DFT results

gas-phase reaction FeI → Fe + I by PBE0-D3(BJ) (remark: a ground state's spin is unsure) -> Fe-I distance to the leaving ligand in the reactant 2.430 Å, total Wiberg-Mayer bond order to the leaving ligand 0.87, relaxed force constant of the bond that breaks 152 N/m, Bader charge on the leaving ligand in the reactant -0.49 e, electronic dissociation energy to unrelaxed fragments 254 kJ/mol